Calculated properties

1. Ga4ScAlN6 (Cm), -2.4% uniaxial strain along [001]: r2SCAN largest Al–ligand distance in the first coordination shell 1.926 Å, average Poisson strain 0.717 %